DFT results

4H-SiC [P63mc], Na on C's site, 4H polytype, hexagonal (h) C site, charge +2, 1 unpaired electron, Na relaxed off the site, like an interstitial beside a vacancy, no free-carrier scattering, 1e20 defects/cm³, averaged over directions
functional: PBEsol (partly with r2SCAN force constants) + T-matrix and Boltzmann transport
remark: the same calculation in r2SCAN missed its lab check on dopants that give free carriers; the defect's scattering is probably a little low; leaves out scattering by the defect's spin or reorientation; may not be converged in the phonon mesh; from a small supercell, whose images affect the defect strongly; rough, as a distortion around the defect is nearly unstable; sensitive to a small gap between the defect's levels
lattice thermal conductivity at 300 K (with only the defect's force-constant change): 134 W/(m K)